First-principles data

| Formula | Case | Functional | Remark | Result |
|---|---|---|---|---|
| stack of α-In2Se3 (fourfold side down), α-In2Se3 (fourfold side up) and α-In2Se3 (fourfold side down) (bottom to top) in AbBcA BcAaB AbBcA stacking | stacking order: bottom → top, anions: uppercase | LDA | not checked against measurements; the LDA lacks long-range dispersion | interlayer binding energy (per interface) 11.02 meV/Å² |
| antiparallel PtS2 homobilayer switching from AbC AcB to AbC BaC stacking by interlayer sliding | -4% in-plane biaxial strain, sites labeled bottom to top, uppercase for anions and lowercase for cations | optB86b-vdW | not checked against measurements; sensitive to the choice of valence shells | interlayer binding energy 22.58 meV/Å²; sliding barrier 18.40 meV per unit cell; sliding barrier per area 1.835 meV/Å²; peak interlayer shear stress 477 MPa |
| a 5-layer stack of MoS2 in AbA BcB CbC AcA CbC stacking | sites lettered from the bottom, anions in capitals | LDA | not checked against measurements; the LDA lacks long-range dispersion | interlayer binding energy (per interface) 12.66 meV/Å² |
| film of 4 WSe2 monolayers stacked AbA, BcB, CaC, AcA from bottom to top | stacking order: bottom → top, anions: uppercase | LDA | not checked against measurements; the LDA lacks long-range dispersion | interlayer binding energy (per interface) 12.80 meV/Å² |
| monolayer MoSe2 capped with two WSe2 layers in an overall AbA CaC AbA registry | atomic planes listed from the bottom, A/B/C for anions, layers strained to share one in-plane unit cell | LDA | not checked against measurements; the LDA lacks long-range dispersion | interlayer binding energy (per interface) 12.60 meV/Å² |
| stack of α-In2Se3-type Ga2Se3 (fourfold side up), α-In2Se3-type Ga2Se3 (fourfold side down) and α-In2Se3-type Ga2Se3 (fourfold side down) (bottom to top) in AcBbA BaAcB AbBcA stacking | stacking order: bottom → top, anions: uppercase | rev-vdW-DF2 | not checked against measurements; rough, as the gap is nearly or fully closed | interlayer binding energy (per interface) 16.27 meV/Å²; electrostatic potential step (vacuum above minus below) -674.3 mV; out-of-plane 2D polarization (positive upward) -5.970 pC/m |
| single MoS2 sheet placed on a single polar sheet of CuInP2Se6 | 2×2 on 1×1 unit cells, mismatch taken up by the polar layer, its dipole directed away from MoS2, which is on the side opposite the Cu atoms | optB86b-vdW | not checked against measurements | interlayer binding energy 20.41 meV/Å²; interlayer spacing between the facing atomic planes 3.340 Å; electrostatic potential step (vacuum above minus below) -0.427 V |
| a 3-layer stack of WSi2N4 in AbBcBbA CaAbAaC AbBcBbA stacking | sites lettered from the bottom, anions in capitals | LDA | not checked against measurements; the LDA lacks long-range dispersion | interlayer binding energy (per interface) 9.75 meV/Å² |
| SnSe2 on HfSe2 (antiparallel heterobilayer, AbC AcB → AbC BaC sliding) | atomic planes listed from the bottom, A/B/C for anions, layers strained to share one in-plane unit cell | optB86b-vdW | not checked against measurements; sensitive to the choice of valence shells | interlayer binding energy (in AbC AcB stacking) 21.02 meV/Å²; sliding barrier (out of AbC AcB stacking) 19.83 meV per unit cell; sliding barrier per area (out of AbC AcB stacking) 1.605 meV/Å²; sliding barrier (out of AbC BaC stacking) 8.95 meV per unit cell; peak interlayer shear stress (out of AbC AcB stacking) 343 MPa |
| 5-layer stack of WS2 in AbA BcB CaC AcA CbC stacking | stacking order: bottom → top, anions: uppercase | r²SCAN+rVV10 | not checked against measurements | interlayer binding energy (per interface) 22.42 meV/Å²; electrostatic potential step (vacuum above minus below) -163.2 mV; out-of-plane 2D polarization (positive upward) -1.445 pC/m |
| parallel bilayer of HfS2 on H-MoTe2 sliding from AbA BcA to AbA CaB stacking | atomic planes listed from the bottom, A/B/C for anions, layers strained to share one in-plane unit cell | LDA | not checked against measurements; rough, as the gap is nearly or fully closed; the LDA lacks long-range dispersion | interlayer binding energy (in AbA BcA stacking) 15.17 meV/Å² |
| an antiparallel bilayer of SnSe2 sliding from AbC AcB to AbC BaC stacking | at +4% biaxial strain, sites lettered from the bottom, anions in capitals | LDA | not checked against measurements; the LDA lacks long-range dispersion | interlayer binding energy 16.87 meV/Å² |